MgBe3Te4 (I-42m) by hybrid DFT (HSE06) => theoretical bandgap energy 2.74 eV
Mg11Ga18S36 (P1) by hybrid DFT (HSE06) => theoretical bandgap energy 3.64 eV
Li2In3GaAs2Te2Se2 (P-4m2) by hybrid DFT (HSE06) => theoretical bandgap energy 0.88 eV
Ag2BeHfTe4 (P-42m) by hybrid DFT (HSE06) => theoretical bandgap energy 1.88 eV
Sm2YAu3Sb4 (R-3m) by DFT (r2SCAN) (remark: 4f levels left out) => theoretical bandgap energy 0.00 eV
K2SiO3 (Cmce) by hybrid DFT (HSE06) => theoretical bandgap energy 6.08 eV
Na23Ag(CN2)12 (Cm) by DD-r²SCANH with spin-orbit coupling => theoretical bandgap energy 5.86 eV
Mg5O4F2 (P-3m1) by DFT (r2SCAN) => theoretical bandgap energy 5.76 eV